compound	space group	measured	functional	result
BaMn₃NiP₃	P4/nmm	-	DFT (r2SCAN)	density 5.20 g/cm³; cohesive energy 4.14 eV/atom; states at Fermi level 0.265 per eV per atom
Ca₂EuNSb	P4/mmm	-	DFT (r2SCAN)	volume 23.7 Å³/atom
Cl₆MoV₂	C2/c	-	r²SCAN+U+rVV10	density 3.27 g/cm³; energy above competing phases 115 meV/atom
Al₂BeO₄	Fd3̄m	Al2BeO4 (Pnma): band gap = 9.0 eV (approximate value)	hybrid DFT (HSE06)	computed least direct gap 8.64 eV
FeNa₃O₄	Pmn2₁	-	r²SCAN+U	largest atomic moment 2.40 μB; magnetisation 0.00 T; lead of parallel spins over the best other order -12 meV per magnetic atom
Cl₁₂Mn₅Na₂	Pm	-	r²SCAN+U+rVV10	computed band gap 4.06 eV
Ni4Mn5O14	P-1	-	r²SCAN+U	energy of formation -1.65 eV/atom
KV2F6	P4/mmm	-	hybrid DFT (HSE06)	band gap by HSE06 0.47 eV
Na3Cu8Se8	R-3m	-	r²SCAN+rVV10	density 5.52 g/cm³; energy above competing phases 6 meV/atom; cohesive energy 3.52 eV/atom; states at Fermi level 0.50 per eV per atom
NdMnNiGe2	Cccm	-	DFT (r2SCAN)	density 7.56 g/cm³; energy above competing phases 23 meV/atom; states at Fermi level 0.44 per eV per atom
IrPSb	Pc	-	r²SCAN+rVV10	volume 18.5 Å³/atom
AuNa₃S₂	R3̄c	-	hybrid DFT (HSE06)	net moment 0.00 μB/atom